Formula  System  Functional  Remark  Result
bare TiN(100) surface  reaction C2H5S* → C2H4 + SH* at a full inhibitor layer of diethyl disulfide (bound by Et2S2 → 2 C2H5S*; 2.8 per nm²), slab cell with a surface area of 1.78 nm²  transition-state theory on optB88-vdW//r2SCAN+rVV10  r2SCAN+rVV10 missed its lab check on layers' densities and losses; a lower path may exist; with estimated vibrations  Arrhenius Ea,fwd at 250 °C 1.84 eV; log10[k₊ (s⁻¹)] for the forward reaction at 250 °C -3.3; log10(k_rev/s⁻¹) at 250 °C 3.5
Mo(110) + (2×1)-O(3-fold hollow) at θ = 1/2  tricarbonyl(trimethylenemethane)ruthenium adsorbed on a full inhibitor layer of aniline (bound by aniline → C6H6N* + ½ H2; 3.9 per nm²), less one molecule per cell,, slab cell with a surface area of 1.82 nm²  transition-state theory on optB88-vdW//r2SCAN+rVV10  not checked against measurements; with estimated vibrations  Arrhenius activation energy of molecular desorption at 250 °C 0.63 eV; log10 k_des (k_des in s⁻¹) for desorption of the intact molecule at 150 °C 10.0; log10 k_des (k_des in s⁻¹) for desorption of the intact molecule at 250 °C 11.5; log10 k_des (k_des in s⁻¹) for desorption of the intact molecule at 350 °C 12.4
clean CoSi2(111) surface with Si-Co-Si trilayer termination  reaction HfCl4 → HfCl3* + Cl* at a full inhibitor layer of butanethiol (bound by BuSH → C4H9S* + H*; 3.6 per nm²), slab cell with a surface area of 1.10 nm²  optB88-vdW//r2SCAN+rVV10  not checked against measurements; an unconfirmed saddle  ETS relative to the separated reactants -0.07 eV; activation barrier relative to the adsorbed state 0.48 eV; transition-state energy difference between the inhibited and uninhibited surfaces (inhibited − uninhibited, each at its best site) 0.75 eV
HfO2(-111) (monoclinic, hydroxylated, terminal OH 2.3/nm², bridging OH 2.3/nm²)  HfCl4 adsorbed on a full inhibitor layer of (dimethylamino)trimethylsilane (bound by SiMe3(NMe2) + H* → SiC3H9* + C2H7N; 3.1 per nm²), supercell area 1.31 nm², p_gas = 10 Pa  transition-state theory on ωB97M-V//r2SCAN+rVV10  not checked against measurements; with estimated vibrations  log10(equilibrium coverage) of the molecularly adsorbed species at 250 °C, as a fraction of sites and with reactions neglected -9.6
methylated amorphous SiO2 (a model of SiOCH), with 2.8 Si-CH3 and 1.4 OH per nm², carrying the product of O-H* + Mo(C6H6)2 → O-Mo(C6H6)(C6H6·H)*  H2 adsorbed, slab cell with a surface area of 1.45 nm²  optB88-vdW//r2SCAN+rVV10  not checked against measurements; one patch of a glass that a learned potential made; the slab may have a lower form  molecular adsorption energy (negative if bound) -0.09 eV
clean (111) surface of platinum  H2O adsorbed on a full inhibitor layer of acetic acid (bound by AcOH → C2H3O2* + ½ H2; 7.2 per nm²), slab cell with a surface area of 1.67 nm²  rev-vdW-DF2//r2SCAN+rVV10  r2SCAN+rVV10 missed its lab check on layers' densities and losses; includes a rearrangement of the surface  molecular adsorption energy (negative if bound) -0.51 eV
clean (0001) surface of ruthenium  reaction Si(OH)(OtBu)3 → Si(OH)(OtBu)2* + OtBu* (Si(OH)(OtBu)3 = tris(tert-butoxy)(hydroxy)silane) at a full inhibitor layer of butanethiol (bound by BuSH → C4H9S* + ½ H2; 5.7 per nm²), less one molecule per cell,, supercell area 1.57 nm², p_gas = 10 Pa  transition-state theory on rev-vdW-DF2//r2SCAN+rVV10  not checked against measurements; from a constrained structure, not a true saddle; the final products' energy is unknown; with estimated vibrations  log10 of the net rate per site in s⁻¹ at 150 °C, ignoring competing reactions -84.8; log10 of the net rate per site in s⁻¹ at 250 °C, ignoring competing reactions -69.4; log10 of the net rate per site in s⁻¹ at 350 °C, ignoring competing reactions -58.9
amorphous MoO3 with 4.1 OH/nm² (model of the native oxide on Mo)  reaction Ru(tmm)(CO)3 → Ru(tmm)(CO)2* + CO (Ru(tmm)(CO)3 = tricarbonyl(trimethylenemethane)ruthenium) at a full inhibitor layer of bis(dimethylamino)dimethylsilane (bound by SiMe2(NMe2)2 + H* → SiC4H12N* + C2H7N; 2.0 per nm²), slab cell with a surface area of 1.46 nm²  r2SCAN+rVV10  not checked against measurements; a structure isn't fully relaxed; from a constrained structure, not a true saddle; one patch of a glass that a learned potential made  ETS relative to the separated reactants 1.37 eV; activation barrier relative to the adsorbed state 1.93 eV; transition-state energy difference between the inhibited and uninhibited surfaces (inhibited − uninhibited, each at its best site) 0.58 eV
bare Co(0001)  reaction [C4H7O]* + MoCl5 → Cl* + [C4H7O]MoCl4* at a full inhibitor layer of butanal (bound by butanal → C4H7O* + ½ H2; 6.1 per nm²), 1.47 nm² cell  optB88-vdW//r2SCAN+rVV10  not checked against measurements; a structure isn't fully relaxed; the top may be a constrained point on the way into the layer; the true top may be higher  ETS relative to the separated reactants 2.59 eV
hydrogen-terminated silicon (110) surface with one H atom on each topmost Si  reaction Si-H* + Ge2H6 → Si-GeH2(GeH3)* + H2, supercell area 1.25 nm², p_gas = 10 Pa  transition-state theory on r2SCAN+rVV10  this method missed its lab check on sticking probabilities; a lower path may exist; with estimated vibrations  log10 of the net rate per site in s⁻¹ at 150 °C, ignoring competing reactions -26.4; log10 of the net rate per site in s⁻¹ at 250 °C, ignoring competing reactions -21.1; log10 of the net rate per site in s⁻¹ at 350 °C, ignoring competing reactions -17.5; log10 of the net rate per site in s⁻¹ at 450 °C, ignoring competing reactions -14.8
OH-terminated wurtzite ZnO(0001) with a bridging hydroxyl density of 5.6 nm⁻²  reaction O-H* + Hf(NEtMe)4 → O-Hf(NEtMe)3* + HNEtMe (Hf(NEtMe)4 = tetrakis(ethylmethylamido)hafnium), slab cell with a surface area of 1.08 nm²  r2SCAN+rVV10  this method missed its lab check on barriers; crowded by its periodic images; includes a rearrangement of the surface; other bonds change too; the polar slab has an unscreened field  activation barrier relative to the adsorbed state 0.64 eV
hydroxylated rutile SnO2(110) (4.7 terminal and 4.7 bridging OH per nm²)  reaction O-H* + MoOCl4 → O-MoCl4(OH)*, supercell area 1.29 nm², p_gas = 10 Pa  transition-state theory on HSE06-D3(BJ)//r2SCAN+rVV10  r2SCAN+rVV10 missed its lab check on sticking probabilities; a lower, reacted state exists; includes a surface proton's move; other bonds change too; sensitive to the slab's thickness; the saddle may be that of another motion; with estimated vibrations  common logarithm of the forward reaction rate coefficient (per second, from the adsorbed state) at 250 °C 3.3
clean (110) surface of tungsten  reaction [C3H5O]* + MoCl5 → Cl* + [C3H5O]MoCl4 at a full inhibitor layer of acetone (bound by acetone → C3H5O* + ½ H2; 4.7 per nm²), supercell area 1.48 nm², p_gas = 10 Pa  transition-state theory on optB88-vdW//r2SCAN+rVV10  not checked against measurements; each molecule is taken to wait as the bound ion; from a constrained structure, not a true saddle; the top may be a constrained point on the way into the layer; with estimated vibrations  log10(k_rev/s⁻¹) at 400 °C 3.7; log10 of the reaction probability at 400 °C -3.5
amorphous InGaZnO4 with 6.9 OH/nm²  reaction Hf(OtBu)4 → Hf(OtBu)3* + OtBu* (with one of the surface's OH pulled off it and onto the Hf in the product's settled form; Hf(OtBu)4 = tetrakis(tert-butoxo)hafnium), slab cell with a surface area of 2.33 nm²  rev-vdW-DF2//r2SCAN+rVV10  r2SCAN+rVV10 missed its lab check on barriers; a lower path may exist; one patch of a glass that a learned potential made; the slab has a lower form  ETS relative to the separated reactants -0.85 eV
bare WC(0001), ending in W  reaction Ru(tmm)(CO)3 → Ru(tmm)(CO)2* + CO* (Ru(tmm)(CO)3 = tricarbonyl(trimethylenemethane)ruthenium) at a full inhibitor layer of aniline (bound by aniline → C6H6N* + ½ H2; 3.4 per nm²), less one molecule per cell,, 0.88 nm² cell  optB88-vdW//r2SCAN+rVV10  not checked against measurements; a higher saddle may lie on the way; a spectator ligand has slipped on or left its metal; the layer has a lower form  ETS relative to the separated reactants -1.23 eV; activation barrier relative to the adsorbed state 0.47 eV; transition-state energy difference between the inhibited and uninhibited surfaces (inhibited − uninhibited, each at its best site) 3.99 eV
OH-terminated disordered RuO2 layer on Ru(0001) at 3.8 OH/nm², modelling native ruthenium oxide  reaction O-H* + Hf(NMe2)4 → O-Hf(NMe2)3* + HNMe2 (Hf(NMe2)4 = tetrakis(dimethylamido)hafnium) at a full inhibitor layer of pyridine (bound by pyridine → pyridine*; 1.9 per nm²), supercell area 1.57 nm², p_gas = 10 Pa  transition-state theory on rev-vdW-DF2//r2SCAN+rVV10  not checked against measurements; its electronic state is in doubt; one patch of a glass that a learned potential made; the reference layer relaxed to a lower form; with estimated vibrations  log10 of the net rate per site in s⁻¹ at 150 °C, ignoring competing reactions 4.1; log10 of the net rate per site in s⁻¹ at 250 °C, ignoring competing reactions 4.0; log10 of the net rate per site in s⁻¹ at 350 °C, ignoring competing reactions 3.3
GaN(0001), with OH on three in four of the top Ga atoms and H2O on the rest  reaction O-H* + MoF6 → O-MoF5* + HF, 1.05 nm² cell, gas at 10 Pa  transition-state theory on rev-vdW-DF2//r2SCAN+rVV10  this method missed its lab check on sticking probabilities; a higher saddle may lie on the way; includes a surface proton's move; the polar slab has an unscreened field; the slab has a lower form  log10 of the net rate per site in s⁻¹ at 150 °C, ignoring competing reactions 4.2; log10 of the net rate per site in s⁻¹ at 250 °C, ignoring competing reactions 4.2; log10 of the net rate per site in s⁻¹ at 350 °C, ignoring competing reactions 4.1; log10 of the net rate per site in s⁻¹ at 450 °C, ignoring competing reactions 3.9
amorphous TiO2 carrying chemisorbed O-MoO2(acac)* (from MoO2(acac)2 + O-H*, Hacac eliminated), 4.1 OH per nm²  reaction MoO2(acac)* + H2 → MoHO2* + Hacac, slab cell with a surface area of 1.46 nm²  r2SCAN+rVV10  one patch of a glass that a learned potential made; the precursor's own reaction is doubtful  Bader partial charge on the reacting Mo atom in the transition-state structure 2.70 e
AlN(0001), with NH2 on three in four of the top Al atoms and NH3 on the rest, carrying the product of Mo(MeCp)(CO)2(NO) → Mo(MeCp)(CO)(NO)* + CO  reaction Mo(MeCp)(CO)(NO)* + H2 → MoH(CO)(NO)* + MeCpH, slab cell with a surface area of 1.00 nm²  r2SCAN+rVV10  not checked against measurements; the adsorbed and transition states count from slightly different forms of the surface; the polar slab has an unscreened field; the reference surface relaxed to a lower form  activation barrier relative to the adsorbed state 1.37 eV
clean (111) surface of rhodium  reaction MoO2Cl2 → MoO2Cl* + Cl* at a full inhibitor layer of (dimethylamino)trimethylsilane (bound by SiMe3(NMe2) → SiC5H14N* + ½ H2; 2.0 per nm²), less one molecule per cell,, supercell area 0.99 nm², p_gas = 10 Pa  transition-state theory on r2SCAN+rVV10  not checked against measurements; an upper limit; r2SCAN+rVV10's magnetism here may be an artefact; with estimated vibrations  log10 of the net rate per site in s⁻¹ at 250 °C, ignoring competing reactions 4.2; log10 of the net rate per site in s⁻¹ at 400 °C, ignoring competing reactions 4.2; log10 of the net rate per site in s⁻¹ at 550 °C, ignoring competing reactions 4.1
bare Ru(0001) versus α-cristobalite SiO2(101) with 4.9 single silanols per nm²  initial uptake of bis(cyclopentadienyl)ruthenium with no inhibitor, precursor at 10 Pa  transition-state theory on optB88-vdW//r2SCAN+rVV10 (no better than guessing on published processes)  r2SCAN+rVV10 missed its lab check on sticking probabilities; first steps on ideal surfaces, not a film's selectivity; the limits are for a further step that takes 1 s or no time; this approach missed its lab check on selectivity; uptake on Ru(0001) may be too high  lower limit of log10 of the uptake rate on Ru(0001) over that on hydroxylated cristobalite (150 °C) 13.5; upper limit of log10 of the uptake rate on Ru(0001) over that on hydroxylated cristobalite (150 °C) 20.0
clean (111) surface of copper  reaction AlEt3 → C6H14Al* + H* (by C-H scission; AlEt3 = triethylaluminium) at a full inhibitor layer of aniline (bound by aniline → C6H6N* + ½ H2; 5.4 per nm²), less one molecule per cell,, supercell area 1.48 nm², p_gas = 10 Pa  transition-state theory on rev-vdW-DF2//r2SCAN+rVV10  not checked against measurements; assumes that the H is carried off; with estimated vibrations  log10 of the net rate per site in s⁻¹ at 150 °C, ignoring competing reactions -7.6; log10 of the net rate per site in s⁻¹ at 250 °C, ignoring competing reactions -6.3; log10 of the net rate per site in s⁻¹ at 350 °C, ignoring competing reactions -5.5
(0001) surface of wurtzite CoO bearing 5.7 bridging OH groups per square nanometre, representing cobalt native oxide  reaction O-H* + HfCp(NMe2)3 → O-Hf(NMe2)3* + CpH (HfCp(NMe2)3 = (cyclopentadienyl)tris(dimethylamido)hafnium), supercell area 1.40 nm², p_gas = 10 Pa  transition-state theory on r2SCAN+rVV10  this method missed its lab check on sticking probabilities; a higher saddle may lie on the way; a lower path may exist; includes a rearrangement of the surface; with estimated vibrations  log10 of the net rate per site in s⁻¹ at 150 °C, ignoring competing reactions 0.7; log10 of the net rate per site in s⁻¹ at 250 °C, ignoring competing reactions 0.8; log10 of the net rate per site in s⁻¹ at 350 °C, ignoring competing reactions -0.4; log10 of the net rate per site in s⁻¹ at 450 °C, ignoring competing reactions -1.2
β-Si3N4(0001) surface with 6.0 Cl atoms and 6.0 NH groups per nm²  (cyclopentadienyl)tris(dimethylamido)hafnium adsorbed, supercell area 1.50 nm², p_gas = 10 Pa  transition-state theory on optB88-vdW//r2SCAN+rVV10  not checked against measurements  log10(equilibrium coverage) of the molecularly adsorbed species at 250 °C, as a fraction of sites and with reactions neglected -8.1
amorphous Ta2O5 with 4.7 OH per nm², carrying the product of O-H* + Ru(EtCp)(dmpd) → O-Ru(EtCp)* + Hdmpd  reaction Ru(EtCp)* + H2 → RuH(EtCp)* + H* (with that H on an atom that held the fragment), 1.27 nm² cell, gas at 10 Pa  transition-state theory on rev-vdW-DF2//r2SCAN+rVV10  not checked against measurements; a bond of the adsorbed molecule is much longer than in the gas; one patch of a glass that a learned potential made; the precursor's own reaction is doubtful; the product can fall back, so it assumes a further step that takes 1 s; the slab has a lower form  log10 of the net rate per site in s⁻¹ at 150 °C, ignoring competing reactions -14.2; log10 of the net rate per site in s⁻¹ at 250 °C, ignoring competing reactions -13.5; log10 of the net rate per site in s⁻¹ at 350 °C, ignoring competing reactions -13.1; log10 of the net rate per site in s⁻¹ at 450 °C, ignoring competing reactions -12.7